Calculations on the reaction SiCl2(g) → SiCl2* (addition to dangling bonds; the Si atom bridges the two sites) at two bonded surface atoms (bare Ge and bare Ge) on otherwise H-covered Ge(110) (1.36 nm² cell) with r2SCAN+rVV10 yield a bond length d_Si–Ge in the reaction product (shorter of two new bonds) of 2.38 Å and a length of the longer of the two newly formed Si–Ge bonds in the product of 2.38 Å.
Calculations on the reaction SiH2Cl2(g) → SiHCl2* + H* (dissociative adsorption; SiHCl2 goes to the Ge atom and H to the Si atom) at neighbouring atoms of two dimers in one row (bare Si and bare Ge) on 2×1-reconstructed clean Si(001) (2.36 nm² cell) with r2SCAN+rVV10 (remark: the path was followed in a higher electronic state) yield a bond distance of the new Si-Ge bond in the product state of 2.36 Å and a bond distance of the new H-Si bond in the product state of 1.49 Å.
With r2SCAN+rVV10, we obtain for the reaction Si2H6(g) → Si2H5* + H* (dissociative adsorption; Si2H5 goes to the Ge atom and H to the Ga atom) at the two atoms of one dimer (bare Ge and bare Ga) on 2×1-reconstructed clean Ge(001) (2.56 nm² cell) a bond distance of the new Si-Ge bond in the product state of 2.39 Å and a bond distance of the new H-Ga bond in the product state of 1.55 Å.